DFT results

According to LDA, ordered Ga0.5Al0.5N (Cm, no. 8) has a conduction-band effective mass of 0.26 m_0.

According to r2SCAN, LaSiO (C2/m, no. 12) has a mean atomic volume of 20.2 Å3/atom.

According to LDA, CdMn3Se2Te2 (R3m) (remark: not the ground state) has an electronic density of states near the Fermi level (within about 0.2 eV) of 0.437 states/eV per atom, a DOS spin polarization near E_F of -82.56 % and a max. atomic spin moment m_s of 4.559 Bohr magnetons.

At the PBEsol+SOC level, Nb3Au (Pm-3n) (+3% biaxial strain in the (111) plane) shows an electronic density of states near the Fermi level (within about 0.2 eV) of 1.393 states/eV per atom.

At the r²SCAN+D3(BJ) level, In3B3N4P2 (Amm2, no. 38) shows a mean atomic volume of 15.4 Å3/atom.

At the r²SCAN+rVV10 level, ordered Mg0.75Zn0.25O (Cmmm, no. 65) shows a mean atomic volume of 9.3 Å3/atom.

According to MS1, NiVGe (P-6m2, no. 187) (under +1.5% shear between [0001] and [1-100]) has an electronic density of states near the Fermi level (within about 0.2 eV) of 0.997 states/eV per atom and a mean Fermi velocity ⟨v_F⟩ of 1.942 10⁵ m/s.

According to rev-vdW-DF2, TaW3S2Se4Te2 (P3m1, no. 156) (P3m1 chemical order, 0% hetero-pairs) has a calculated bandgap energy of 0.00 eV.

At the PET-OMat-S (machine-learned potential) level, GaScHf6N (F-43m, no. 216) shows a lowest q = 0 optical phonon frequency ν_opt (minus sign if imaginary) of 52.11 cm⁻¹.

According to r2SCAN, ordered Hf0.25Zr0.75Zn2 (P3m1, no. 156) has an electronic density of states near the Fermi level (within about 0.4 eV) of 0.897 states/eV per atom.

According to HSE06, Pd8Al (I4/mmm) (at 6 GPa) has a calculated bandgap energy of 0.00 eV.

According to PBEsol, La4SbP2Se (P2/m) has a lowest q = 0 optical phonon frequency ν_opt (minus sign if imaginary) of 76.83 cm⁻¹.

According to vdW-DF-C09, Sc4GaN5 (I-4m2) has a calculated lowest direct bandgap of 2.257 eV.

According to DD-RSH-CAM, GeSiO3 (P2/c) has a calculated lowest direct bandgap of 5.677 eV.

At the LDA (VWN) level, YNaK2Cl6 (R-3, no. 148) shows a calculated bandgap energy of 4.99 eV.

At the PBEsol+D3(BJ) level, CdKRbO2 (I4mm, no. 107) (+3% equibiaxial strain in (001)) shows a mean atomic volume of 22.3 Å3/atom.

At the G0W0+BSE level, In2O2ClBr (Pmm2, no. 25) (constrained to the Tl2O2ClBr lattice) shows a refractive index at λ = 589 nm from the Bethe–Salpeter equation of 1.936.

According to HSE06, NbGaBa2O6 (Fm-3m, no. 225) has a calculated bandgap energy of 4.93 eV.

At the PBEsol+SOC level, Cr2VTiN4 (Pmmm, no. 47) (external pressure of 6 GPa) (remark: doubtful) shows an electronic density of states near the Fermi level (within about 0.2 eV) of 0.492 states/eV per atom, a max. atomic spin moment m_s of 2.335 Bohr magnetons and a maximum absolute site-resolved orbital moment m_orb of 0.023 Bohr magnetons.

According to LDA, C4H12Br2CuN20 (P4nc, no. 104) (remark: doubtful) has a conduction-band effective mass of 8.97 m_0.

At the r2SCAN level, Cu4Ni3Ir (Cmm2, no. 35) shows a volumetric mass density of 11.18 g cm⁻³, a mean NN distance of 2.497 angstrom, a lattice parameter a of 5.087 angstrom, a length of lattice vector b of 7.124 angstrom, a unit-cell parameter c of 5.100 angstrom and an avg. NN distance at the Ir site (12 neighbors) of 2.546 angstrom.

At the rVV10 level, Au6Hf4CdMg3 (Pm, no. 6) shows a mean atomic volume of 21.0 Å3/atom.

According to rSCAN, ScYO4 (Cm, no. 8) (-0.5% equibiaxial strain in (001)) has a conduction-band effective mass of 1.56 m_0.

According to PET-MAD-S 1.6 (machine-learned potential), CuBGeS4 (I-4, no. 82) has a mean atomic volume of 18.0 Å3/atom.